DFT results

crystal	symmetry	theory	result
LaRhSb	Pnma	DFT (r2SCAN)	mean Bader charge on lanthanum atoms 1.48 e; mean Bader charge on rhodium atoms -0.97 e; mean Bader charge on antimony atoms -0.51 e
Ag2HgSnI6	P1	r2SCAN+rVV10	mean Bader charge on silver atoms 0.36 e; mean Bader charge on mercury atoms 0.42 e; mean Bader charge on tin atoms 0.97 e; mean Bader charge on iodine atoms -0.35 e
Rb3AlCl6	P21/c	r2SCAN+rVV10	mean Bader charge on rubidium atoms 0.87 e; mean Bader charge on aluminum atoms 2.48 e; mean Bader charge on chlorine atoms -0.85 e
Zr2CrFe3	P63/mmc	DFT (r2SCAN)	mean Bader charge on zirconium atoms 1.24 e; mean Bader charge on chromium atoms -0.16 e; mean Bader charge on iron atoms -0.78 e
HfTi2NiPd3As4	Pm	DFT (r2SCAN)	mean Bader charge on hafnium atoms 1.77 e; mean Bader charge on titanium atoms 1.46 e; mean Bader charge on nickel atoms -0.10 e; mean Bader charge on palladium atoms -0.51 e; mean Bader charge on arsenic atoms -0.77 e
SrMgPd2Ga	I-4m2	DFT (r2SCAN)	mean Bader charge on strontium atoms 1.39 e; mean Bader charge on magnesium atoms 1.50 e; mean Bader charge on palladium atoms -1.43 e; mean Bader charge on gallium atoms -0.03 e
CaAgZn4	F-43m	DFT (r2SCAN)	mean Bader charge on calcium atoms 1.32 e; mean Bader charge on silver atoms -0.38 e; mean Bader charge on zinc atoms -0.24 e
indium monotelluride	P4/m	r2SCAN+rVV10	mean Bader charge on indium atoms 0.59 e; mean Bader charge on tellurium atoms -0.59 e
RbTl2AgBr4	Cmcm	r2SCAN+rVV10	mean Bader charge on rubidium atoms 0.85 e; mean Bader charge on thallium atoms 0.67 e; mean Bader charge on silver atoms 0.45 e; mean Bader charge on bromine atoms -0.66 e
SrZn2	P6/mmm	DFT (r2SCAN)	mean Bader charge on strontium atoms 1.35 e; mean Bader charge on zinc atoms -0.67 e
La3Mg3Zn8	Immm	DFT (r2SCAN)	mean Bader charge on lanthanum atoms 1.34 e; mean Bader charge on zinc atoms -0.86 e
Tl2UGeSe4	P2/m	r2SCAN+rVV10	mean Bader charge on thallium atoms 0.55 e; mean Bader charge on uranium atoms 1.93 e; mean Bader charge on germanium atoms 0.76 e; mean Bader charge on selenium atoms -0.95 e
Sn2P5O15	Pc	DFT (r2SCAN)	mean Bader charge on tin atoms 1.88 e; mean Bader charge on phosphorus atoms 3.88 e; mean Bader charge on oxygen atoms -1.54 e
Ca3Ir2Ge4	C2/m	DFT (r2SCAN)	mean Bader charge on calcium atoms 1.38 e; mean Bader charge on iridium atoms -1.20 e; mean Bader charge on germanium atoms -0.44 e
YPdIn	P-62m	DFT (r2SCAN)	mean Bader charge on yttrium atoms 1.68 e; mean Bader charge on palladium atoms -1.43 e; mean Bader charge on indium atoms -0.26 e
K2Hg(SeO3)2	R-3m	DFT (r2SCAN)	mean Bader charge on potassium atoms 0.88 e; mean Bader charge on mercury atoms 1.12 e; mean Bader charge on selenium atoms 1.96 e; mean Bader charge on oxygen atoms -1.13 e
Pd2AuZn6	P-62m	DFT (r2SCAN)	mean Bader charge on palladium atoms -0.64 e; mean Bader charge on gold atoms -0.80 e; mean Bader charge on zinc atoms 0.35 e
C26H10N4S4	P-1	r2SCAN+rVV10	mean Bader charge on carbon atoms 0.10 e; mean Bader charge on hydrogen atoms 0.11 e; mean Bader charge on nitrogen atoms -1.25 e; mean Bader charge on sulfur atoms 0.29 e
MgCo6Ge6	Immm	DFT (r2SCAN)	mean Bader charge on magnesium atoms 1.66 e; mean Bader charge on cobalt atoms -0.19 e; mean Bader charge on germanium atoms -0.09 e
CaLaPtAu	Amm2	DFT (r2SCAN)	mean Bader charge on calcium atoms 1.40 e; mean Bader charge on lanthanum atoms 1.52 e; mean Bader charge on platinum atoms -1.57 e; mean Bader charge on gold atoms -1.34 e
Ag3TaSe2S2	Cmm2	r2SCAN+rVV10	mean Bader charge on silver atoms 0.33 e; mean Bader charge on tantalum atoms 1.84 e; mean Bader charge on selenium atoms -0.64 e; mean Bader charge on sulfur atoms -0.78 e
SrMg2Sn4	C2/c	DFT (r2SCAN)	mean Bader charge on strontium atoms 1.35 e; mean Bader charge on magnesium atoms 1.46 e; mean Bader charge on tin atoms -1.06 e
PrZnGa	P63/mmc	DFT (r2SCAN)	mean Bader charge on praseodymium atoms 1.43 e; mean Bader charge on zinc atoms -0.46 e; mean Bader charge on gallium atoms -0.97 e
silver bismuth tungstate	I-4	DFT (r2SCAN)	mean Bader charge on silver atoms 0.80 e; mean Bader charge on bismuth atoms 2.16 e; mean Bader charge on tungsten atoms 2.98 e; mean Bader charge on oxygen atoms -1.11 e
MgSc2Ta3N6	C2/m	DFT (r2SCAN)	mean Bader charge on magnesium atoms 1.73 e; mean Bader charge on scandium atoms 1.80 e; mean Bader charge on tantalum atoms 2.08 e; mean Bader charge on nitrogen atoms -1.93 e
Ba2YGeSe5	Cmc21	r2SCAN+rVV10	mean Bader charge on barium atoms 1.46 e; mean Bader charge on yttrium atoms 1.96 e; mean Bader charge on germanium atoms 0.78 e; mean Bader charge on selenium atoms -1.13 e
LiNi2P3O10	P21/m	r2SCAN+U	mean Bader charge on lithium atoms 0.92 e; mean Bader charge on nickel atoms 1.45 e; mean Bader charge on phosphorus atoms 3.88 e; mean Bader charge on oxygen atoms -1.55 e
KPdF4	Cmcm	DFT (r2SCAN)	mean Bader charge on potassium atoms 0.92 e; mean Bader charge on palladium atoms 1.62 e; mean Bader charge on fluorine atoms -0.63 e
MoNi2Rh	Pmmn	DFT (r2SCAN)	mean Bader charge on molybdenum atoms 0.88 e; mean Bader charge on nickel atoms -0.16 e; mean Bader charge on rhodium atoms -0.56 e
Zn2TiWO6	R3	r2SCAN+U	mean Bader charge on zinc atoms 1.35 e; mean Bader charge on titanium atoms 2.40 e; mean Bader charge on tungsten atoms 2.54 e; mean Bader charge on oxygen atoms -1.27 e
CsRb2PaCl8	P2/m	r2SCAN+rVV10	mean Bader charge on cesium atoms 0.87 e; mean Bader charge on rubidium atoms 0.87 e; mean Bader charge on protactinium atoms 2.67 e; mean Bader charge on chlorine atoms -0.66 e
Ir2MoGa	P4/mmm	DFT (r2SCAN)	mean Bader charge on iridium atoms -0.88 e; mean Bader charge on molybdenum atoms 0.97 e; mean Bader charge on gallium atoms 0.78 e